In<sub>2</sub>GaAlS<sub>6</sub> (P-6m2) | SevenNet-0 (machine-learned potential) | elastic modulus C<sub>44</sub>: 30.45 GPa | ν<sub>VRH</sub>: 0.375 | longitudinal wave velocity of the polycrystalline aggregate: 4.948 km s⁻¹ | transverse acoustic velocity v<sub>T</sub> in polycrystalline form: 2.216 km s⁻¹ | θ<sub>D</sub> from the mean sound velocity: 267.3 K
Ge<sub>2</sub>CO<sub>6</sub> (C222), at the lattice parameters of Si<sub>2</sub>CO<sub>6</sub> | PBE0@PBE | computed direct band gap: 6.948 eV
TiPtS<sub>2</sub>Se<sub>2</sub>, isolated sheet | WC (remark: doubtful) | ionization potential (IP): 5.3 eV
SiSe<sub>2</sub> (I-42d) | r2SCAN0 | computed direct band gap: 3.964 eV
Sr<sub>3</sub>CoSb<sub>2</sub>O<sub>9</sub> (Immm) | DFT-r2SCAN | net magnetization: 0.0 μB per atom
TaNbC<sub>2</sub> (P-6m2) | PET-OMAD-S (machine-learned potential) | bulk modulus B: 240 GPa
Na3Li4VO6 (R3) | DFT-r2SCAN | net magnetization: 0.0 μB per atom
SrSnS<sub>3</sub> (Pnma) | DFT-PBE | directional harmonic mean hole mass ⟨1/m<sub>h</sub>*⟩⁻¹: 0.823 m_e
In<sub>2</sub>Al<sub>3</sub>P<sub>2</sub>As<sub>3</sub> (R3m) | PBEsol+D3 | heat of formation: -0.3 eV/atom
Ta4GeC3 (P-43m) | DFT-PBE | ν<sub>VRH</sub>: 0.458
WSSe, isolated sheet, uniaxial strain of +1.5% parallel to the shortest primitive vector | DFT-PBE (remark: doubtful) | ionization potential (IP): 5.1 eV
TiTaSiGe (Pmmn), +2.4% equibiaxial strain in (100) | MACE-MPA-0 (machine-learned potential) | volume per atom: 16 Å^3/atom